[r²SCAN] Ag5AlZn2 (Pbam): volume = 16.1 Å^3/atom
[r²SCAN+rVV10] Ga2InTe4 (I-42m): partial DOS of In 5s states at EF per eV and In atom = 0.034, partial DOS of In 5p states at EF per eV and In atom = 0.076, partial DOS of Ga 4s states at EF per eV and Ga atom = 0.36, partial DOS of Ga 4p states at EF per eV and Ga atom = 0.17, partial DOS of Te 5s states at EF per eV and Te atom = 0.034, partial DOS of Te 5p states at EF per eV and Te atom = 0.25